First-principles data

Ag2O3 (Fdd2) (+2.25% shear strain between [010] and [001]) was studied in HSE06 hybrid DFT, where its calculated lowest direct band-gap energy E$_{dir}$ equals 2.042 eV, its E$_{strain}$ equals 1.128 meV atom⁻¹ and its shear stress equals 1.266 GPa.

Ag2 Bi1 Se4 Tl1 (C2/m) was studied in DFT (PBEsol), where its DOS within ~0.2 eV of E$_F$ equals 0.402 states/eV per atom.